Calculated properties

r2SCAN predicts that a neutral Hf monovacancy (site 1 of 3) in rhombohedral Hf5CN4 [R-3m, #166] (30-site supercell) (remark: doubtful) has a DOS within ~0.4 eV of E_F of 0.209 states/eV per atom.
LDA gives a nanosheet of HgCd2Cl6 an ionization potential of 7.90 eV.